| formula | space group | system | theory | remark | result |
|---|---|---|---|---|---|
| α-quartz silica | P3221, #154 | Si(i) center, N↑ − N↓ equivalent to 1 μB at q = +3 and 0 μB at q = +2 | HSE | one charge is never the lowest (negative U); an unsure charge correction; such values missed their lab check | photoluminescence linewidth at 0 K for recombination of a conduction-band electron with the defect in charge state +3 0.67 eV |
| monoclinic hafnium oxide | P21/c, #14 | Cr(Hf) center, N↑ − N↓ equivalent to 3 μB at q = -1 and 4 μB at q = -2 | HISS | one vibration describes it poorly; the host also self-traps holes; such values missed their lab check | FWHM at 0 K of the luminescence from hole capture by a centre of charge -2 0.48 eV |
| beta-gallium oxide | C2/m, #12 | V(O) center, O site surrounded by 3 Ga atoms averaging 1.91 Å away, m_tot(q = +2) = 0 μB, m_tot(q = +1) = 1 μB, q = +2 not in its ground-state configuration | DD-r2SCAN | one charge is never the lowest (negative U); one vibration describes it poorly; the host also self-traps holes; such values missed their lab check | FWHM at 0 K of the luminescence from hole capture by a centre of charge +1 0.50 eV |
| β-Si3N4 | P63/m | Ir on Si's site, net spin 1 μB at charge -4 and 0 μB at charge -5 | DD-r2SCAN | an unsure charge correction; such values missed their lab check | FWHM at 0 K of the luminescence from hole capture by a centre of charge -5 0.51 eV |
| c-indium oxide | - | Mo(In) center, In site surrounded by 6 O atoms averaging 2.19 Å away, m_tot(q = +2) = 1 μB, m_tot(q = +1) = 2 μB, q = +2 not in its ground-state configuration | DD-r2SCAN | the host also self-traps holes; such values missed their lab check | FWHM at 0 K of the luminescence from hole capture by a centre of charge +1 0.54 eV |
| diamond cubic silicon | - | H(i)-Zn(Si), N↑ − N↓ equivalent to 1 μB at q = 0 and 0 μB at q = -1 | HISS | such values missed their lab check | photoluminescence linewidth at 0 K for recombination of a conduction-band electron with the defect in charge state 0 0.18 eV; FWHM at 0 K of the luminescence from hole capture by a centre of charge -1 0.14 eV |
| wurtzite GaN | P63mc | interstitial Ru, net spin 1 μB at charge +1 and 0 μB at charge 0, in a metastable form at charge 0 | HISS | one charge is never the lowest (negative U); a lower electronic state was found; such values missed their lab check | FWHM at 0 K of the luminescence from hole capture by a centre of charge 0 0.39 eV |
| 4H-silicon carbide | P63mc, #186 | W(Si) center, at the k site of Si, total magnetic moment 1 μ_B for q = +1 and 2 μ_B for q = 0 | HSE | such values missed their lab check | photoluminescence linewidth at 0 K for recombination of a conduction-band electron with the defect in charge state +1 0.35 eV; FWHM at 0 K of the luminescence from hole capture by a centre of charge 0 0.36 eV |
| alpha-germanium | - | Ag(Ge) center, N↑ − N↓ equivalent to 1 μB at q = -2 and 0 μB at q = -3 | HSE | such values missed their lab check | FWHM at 0 K of the luminescence from hole capture by a centre of charge -3 0.07 eV |
| w-aluminum nitride | - | Ge(N) center, N↑ − N↓ equivalent to 1 μB at q = 0 and 0 μB at q = -1 | HSE | such values missed their lab check | photoluminescence linewidth at 0 K for recombination of a conduction-band electron with the defect in charge state 0 0.49 eV; FWHM at 0 K of the luminescence from hole capture by a centre of charge -1 0.48 eV |
| α-Al2O3 | R-3c | interstitial Ru, net spin 1 μB at charge +3 and 0 μB at charge +2, in a metastable form at charge +2 | r²SCAN | such values missed their lab check | photoluminescence linewidth at 0 K for recombination of a conduction-band electron with the defect in charge state +3 0.72 eV |
| IGZO | P2/m, #10 | P(O) center, ordered-cation model, O site with local environment Ga×2, Zn×2, mean 2.03 Å, N↑ − N↓ equivalent to 1 μB at q = +2 and 0 μB at q = +1 | HISS | one charge is never the lowest (negative U); such values missed their lab check | photoluminescence linewidth at 0 K for recombination of a conduction-band electron with the defect in charge state +2 0.48 eV; FWHM at 0 K of the luminescence from hole capture by a centre of charge +1 0.44 eV |